Calculated properties

Compound & Space group & Method & V/N [Å3/atom] \\
\hline
FeNi$_{12}$Ge$_3$ & P4/mmm, tetragonal & r²SCAN & 11 \\
TiMnB$_3$ & Cmcm, orthorhombic & r²SCAN & 9 \\
Sc$_2$Ti$_2$SbAs & I4mm, tetragonal & r²SCAN & 19 \\
Ti$_4$AlSn & C2/m, monoclinic & r²SCAN & 17 \\
K$_3$TcO$_5$ & P3$_1$21, trigonal & r²SCAN & 17 \\
TaPd9Ga2 & P4/mmm & r²SCAN & 15 \\
FePd & Pmma & r²SCAN & 14 \\
BaCuP$_2$ & Cmcm, orthorhombic & r²SCAN & 20 \\
LaFe$_2$C$_2$ & I4/mmm, tetragonal & r²SCAN & 12 \\
ScMnFeB2 & I-4m2 & r²SCAN & 11 \\
NH$_4$CaCl$_3$ & Pmc2$_1$, orthorhombic & r²SCAN & 16 \\
Hf$_2$FeRh & Fm$\bar{3}$m, cubic & r²SCAN & 17 \\